Computed values

r²SCAN run on (110)-oriented ZnSnSb2 surface (No. 122), 4.5-Å-thick slab finished: mean distance to the nearest neighbour = 2.667 Å, distance between the film's outermost nuclei = 2.975 Å, shortest distance between two atoms = 2.602 Å
GGA-PBE run on (001)-oriented CoCu2 surface (No. 139), 22.5-Å-thick slab finished: mean distance to the nearest neighbour = 2.497 Å, distance between the film's outermost nuclei = 20.55 Å, shortest distance between two atoms = 2.497 Å
PBE+D3(BJ) run on W2HfMoS4Se4 (No. 6), isolated sheet, 2-layer slab finished: mean distance to the nearest neighbour = 2.467 Å, height between the outermost atoms = 9.587 Å, mean spacing of the layers = 6.128 Å
GGA-PBEsol run on (11-20)-oriented δ1-MoN surface, 5.7-Å-thick slab finished: mean distance to the nearest neighbour = 2.072 Å, distance between the film's outermost nuclei = 4.112 Å, shortest distance between two atoms = 2.041 Å
GGA-PBE run on Ga3PAsSb (Cm), (010) surface, 8.2 Å film finished: mean distance to the nearest neighbour = 2.437 Å, distance between the film's outermost nuclei = 7.040 Å, shortest distance between two atoms = 2.348 Å
PBE+D3(BJ) run on HfSSe (No. 156), isolated sheet, 5-layer slab finished: mean distance to the nearest neighbour = 2.580 Å, height between the outermost atoms = 26.76 Å, mean spacing of the layers = 5.931 Å
GGA-PBEsol run on (10-10)-oriented w-BN surface (No. 186), 6.6-Å-thick slab finished: mean distance to the nearest neighbour = 1.417 Å, distance between the film's outermost nuclei = 7.047 Å, shortest distance between two atoms = 1.417 Å
GGA-PBE run on sellaite (MgF2), (001) slab, 10.8-Å-thick slab finished: mean distance to the nearest neighbour = 1.953 Å, distance between the film's outermost nuclei = 9.343 Å, shortest distance between two atoms = 1.892 Å
GGA-PBEsol run on (100)-oriented BAlN2 surface (No. 31), 4.2-Å-thick slab finished: mean distance to the nearest neighbour = 1.582 Å, distance between the film's outermost nuclei = 3.074 Å, shortest distance between two atoms = 1.438 Å
GGA-PBE run on (10-10)-oriented hcp Ir surface (No. 194), 11.9-Å-thick slab finished: mean distance to the nearest neighbour = 2.687 Å, distance between the film's outermost nuclei = 10.02 Å, shortest distance between two atoms = 2.658 Å
GGA-PBEsol run on (11-20)-oriented Li2AuAlAs2 surface (No. 160), 8.5-Å-thick slab finished: mean distance to the nearest neighbour = 2.502 Å, distance between the film's outermost nuclei = 7.423 Å, shortest distance between two atoms = 2.415 Å
GGA-PBE run on (0001)-oriented beta-Sn3N4 surface (No. 176), 8.7-Å-thick slab finished: mean distance to the nearest neighbour = 2.030 Å, distance between the film's outermost nuclei = 7.705 Å, shortest distance between two atoms = 1.971 Å
GGA-PBEsol run on W (Im-3m), (111) surface, 5.5 Å film finished: mean distance to the nearest neighbour = 2.536 Å, distance between the film's outermost nuclei = 3.895 Å, shortest distance between two atoms = 2.524 Å
GGA-PBEsol run on (100)-oriented TiTaGe2Si2 surface (No. 5), 10.6-Å-thick slab finished: mean distance to the nearest neighbour = 2.558 Å, distance between the film's outermost nuclei = 8.986 Å, shortest distance between two atoms = 2.515 Å
GGA-PBE run on LiSc2Ga2 (P4/mbm), (100) surface, 10.3 Å film finished: mean distance to the nearest neighbour = 2.721 Å, distance between the film's outermost nuclei = 8.969 Å, shortest distance between two atoms = 2.658 Å
GGA-PBE run on (001)-oriented SrI2 surface (No. 62), 4.3-Å-thick slab finished: mean distance to the nearest neighbour = 3.192 Å, distance between the film's outermost nuclei = 5.697 Å, shortest distance between two atoms = 3.145 Å
GGA-PBEsol run on (0001)-oriented Fe2O3 surface (No. 167), 6.6-Å-thick slab finished: mean distance to the nearest neighbour = 1.833 Å, distance between the film's outermost nuclei = 5.146 Å, shortest distance between two atoms = 1.797 Å
GGA-PBE run on (010)-oriented Pb2SnS3 surface (No. 11), 8.4-Å-thick slab finished: mean distance to the nearest neighbour = 2.700 Å, distance between the film's outermost nuclei = 6.508 Å, shortest distance between two atoms = 2.644 Å
GGA-PBE run on (010)-oriented W3GeSi5 surface (No. 44), 4.9-Å-thick slab finished: mean distance to the nearest neighbour = 2.492 Å, distance between the film's outermost nuclei = 3.442 Å, shortest distance between two atoms = 2.412 Å
LDA run on (0001)-oriented Ti2O3 surface (No. 167), 4.6-Å-thick slab finished: mean distance to the nearest neighbour = 1.852 Å, distance between the film's outermost nuclei = 2.731 Å, shortest distance between two atoms = 1.818 Å
GGA-PBEsol run on (010)-oriented Pt2GeSi surface (No. 11), 5.5-Å-thick slab finished: mean distance to the nearest neighbour = 2.409 Å, distance between the film's outermost nuclei = 3.819 Å, shortest distance between two atoms = 2.361 Å
GGA-PBE run on Fe4Pt2NiPdB4 (No. 38) (remark: doubtful: the cells may differ in a second way, such as a distortion that only some of them made, so their differences needn't come from the stated change) finished: mean distance to the nearest neighbour = 2.146 Å, mean distance from Ni to its 4 nearest neighbours = 2.094 Å, mean distance from Pd to its 4 nearest neighbours = 2.365 Å
GGA-PBE run on (11-20)-oriented ZnGeN2 surface (No. 160), 4.8-Å-thick slab finished: mean distance to the nearest neighbour = 1.852 Å, distance between the film's outermost nuclei = 3.651 Å, shortest distance between two atoms = 1.775 Å
GGA-PBE run on (100)-oriented Pt3Se4Te2 surface (No. 12), 10.1-Å-thick slab finished: mean distance to the nearest neighbour = 2.527 Å, distance between the film's outermost nuclei = 8.957 Å, shortest distance between two atoms = 2.429 Å
PBE+D3(BJ) run on TaNbS4 (No. 10), isolated sheet, 1 layer thick finished: mean distance to the nearest neighbour = 2.469 Å, height between the outermost atoms = 3.096 Å, lattice constant a = 3.343 Å, lattice constant b = 5.780 Å
PBE+D3(BJ) run on As2Se3 (No. 14), isolated sheet, 1 layer thick finished: mean distance to the nearest neighbour = 2.418 Å, height between the outermost atoms = 2.962 Å, lattice constant a = 4.210 Å, lattice constant b = 12.07 Å
LDA run on (11-20)-oriented CdNiO2 surface (No. 156), 6.5-Å-thick slab finished: mean distance to the nearest neighbour = 1.897 Å, distance between the film's outermost nuclei = 5.374 Å, shortest distance between two atoms = 1.779 Å
GGA-PBEsol run on (10-10)-oriented Hf3As2S3 surface (No. 189), 12.3-Å-thick slab finished: mean distance to the nearest neighbour = 2.466 Å, distance between the film's outermost nuclei = 10.48 Å, shortest distance between two atoms = 2.279 Å
GGA-PBEsol run on (100)-oriented CaSrO4 surface (No. 97), 9.7-Å-thick slab finished: mean distance to the nearest neighbour = 1.807 Å, distance between the film's outermost nuclei = 7.941 Å, shortest distance between two atoms = 1.484 Å
GGA-PBEsol run on (10-11)-oriented NiCu4 surface (No. 166), 4.3-Å-thick slab finished: mean distance to the nearest neighbour = 2.407 Å, distance between the film's outermost nuclei = 3.446 Å, shortest distance between two atoms = 2.349 Å
GGA-PBEsol run on Ag, slab model of the (10-10) surface, thickness ≈ 10 Å, Pd substituted for the outermost Ag (remark: doubtful) finished: mean distance to the nearest neighbour = 2.730 Å, height between the outermost atoms = 7.335 Å, distance from a replaced site to the nearest atom of the rest of the film = 2.696 Å
GGA-PBEsol run on Si3C2Ge (I-4m2), (100) surface, 8.2 Å film finished: mean distance to the nearest neighbour = 1.957 Å, distance between the film's outermost nuclei = 8.146 Å, shortest distance between two atoms = 1.813 Å